zinc solute at the Σ7 CSL symmetric tilt boundary (321)[-111] in fcc iridium, one solute atom per 0.83 nm²
functional: r2SCAN
remark: not checked against measurements
surface segregation energy from a substitutional site in bulk Ir, solute left at its as-cleaved site (negative if bound): -0.78 eV